Calculated properties

HSE06 gives ScAgLi2F6 (R3, #146) a theoretical least direct gap of 5.56 eV, a theoretical band gap with spin-orbit coupling of 5.27 eV and a theoretical least direct gap with spin-orbit coupling of 5.43 eV.

r2SCAN gives Ga2InTlF8 (P-3m1, #164) an energy above hull of 150 meV/atom, a cohesive energy of 3.88 eV/atom, a density of 3.81 g/cm³ and a formation energy with spin-orbit coupling of -2.430 eV/atom.

r²SCAN+rVV10 gives Pa2GeS6 (Pnnm, #58) an energy above hull of 93 meV/atom, a cohesive energy of 5.38 eV/atom, a density of 5.28 g/cm³ and a formation energy with spin-orbit coupling of -1.368 eV/atom.

r²SCAN+rVV10 gives Mg2LaSb2 (I4/mmm, #139) a field gradient Vzz (La) of 4.04 ×10²¹ V/m², a field gradient's asymmetry (La) of 0.00, a quadrupole coupling size (La) of 20.1 MHz, a highest NQR line (La) of 4.32 MHz, a field gradient Vzz (Mg) of 0.20 ×10²¹ V/m² and a field gradient's asymmetry (Mg) of 0.00.

r2SCAN gives Al5Ga6Mg (C2/m, #12) a states at the Fermi level per eV per atom of its element (Ga 4s) of 0.11, a states at the Fermi level per eV per atom of its element (Ga 4p) of 0.24 and a states at the Fermi level per eV per atom of its element (Al 3p) of 0.23.

r2SCAN gives PbAu2Y2 (P42/mnm, #136) a mean Bader charge (Y) of 1.75 e, a mean Bader charge (Au) of -1.49 e and a mean Bader charge (Pb) of -0.52 e.

r2SCAN gives TiW (P4/nmm) a volume of 16 Å³ per atom.

r2SCAN gives AgNi2Ba2 (Immm, #71) an elastic constant (C11) of 81.1 GPa, an elastic constant (C12) of 24.7 GPa, an elastic constant (C13) of 26.0 GPa, an elastic constant (C22) of 21.0 GPa, an elastic constant (C23) of 19.9 GPa and an elastic constant (C33) of 69.3 GPa.

r²SCAN+rVV10 predicts that C10H13Br2N (Fdd2, #43) has a nearest neighbours (C–H) of 1.08 Å, a nearest neighbours (C–N) of 1.38 Å and a nearest neighbours (C–Br) of 1.97 Å.

r2SCAN predicts that Zn3Mg4Sb2O12 (C2/c, #15) has a volume of 11 Å³ per atom.

HSE06 gives TiCs2IBr5 (I4mm, #107) a theoretical band gap of 2.1 eV.

HSE06 gives C6H6Br2Cl2CuN4 (C2/c, #15) a sizes of the largest moments within atomic spheres (Cu) of 0.64 μB.